Calculated properties

Within DFT-HSE06, interstitial O near the interface of nitrided SiO2 on Si(110) (1.9 Å into the Si from interface 1, bonded to 2 Si at charge 0) (remark: one site in one model; shallow levels aren't counted) is found to have a defect charge stable across the Si bandgap of 0.00 e. the Si dangling bond backed by Si_2O, with added OH, in the interface region of HfSiO4 on a Si(001) substrate (interface 1 (HfSiO4 on the upper Si(001) face), 0.7 Å into the Si) was studied in DFT-HSE06 (remark: one site in one model; shallow levels aren't counted; a lower structure may be missing), where its defect charge stable across the Si bandgap equals 0.00 e.